Computed values

Zr2ScMgN (P4/mmm, tetragonal) by PET-MAD-S 1.6 (machine-learned potential) => elastic constant C44 79.13 GPa, Poisson's ratio (Hill average) 0.272, longitudinal speed of sound in a polycrystal 6.569 km/s, transverse speed of sound in a polycrystal 3.674 km/s, elastic Debye temperature 462.9 K
Zn2Cd4SeTe5 (P3m1) by PET-MAD-S 1.6 (machine-learned potential) => elastic constant C44 11.95 GPa, Poisson's ratio (Hill average) 0.336, longitudinal speed of sound in a polycrystal 3.319 km/s, transverse speed of sound in a polycrystal 1.649 km/s, elastic Debye temperature 173.8 K